First-principles data

Compound; Symmetry; System; Functional; Remark; Result
rhombohedral ordered InP0.5As0.5; R3m, rhombohedral; -; GFN1-xTB (tight binding); -; volume 27.3 Å³ per atom
trigonal Ga2AlPAs2; P3m1, trigonal; +1.5% (11-20) biaxial strain; MACE-MPA-0 (machine-learned potential); -; volume 23.0 Å³ per atom
monoclinic Mg3CdZn4O8; Pm, monoclinic; -; PBE; -; calculated band gap 1.27 eV
tetragonal KLaSn2O6; P4/mmm, tetragonal; -; CHGNet 0.3.0+D3(BJ) (machine-learned potential); -; volume 13.6 Å³ per atom
Fe6CoPd; Amm2; -; PW91; -; magnetic moment 2.23 μB per atom
orthorhombic SnGe2SiO8; Pmmm, orthorhombic; ε_biax = +1.5% in the (001) plane, all other strains zero; PBE; -; "energy relative to the unstrained cell 8.296 meV/atom; mean in-plane stress, positive in tension 8.933 GPa"
monoclinic Cd3SeTe2; Cm, monoclinic; ordered, space group Cm, 39% unlike pairs; PBE+D3; -; formation energy -0.48 eV per atom
monoclinic Ag2CuSn; Pm, monoclinic; +2.4% (001) biaxial strain; PBEsol; doubtful; energy relative to the unstrained cell 5.792 meV/atom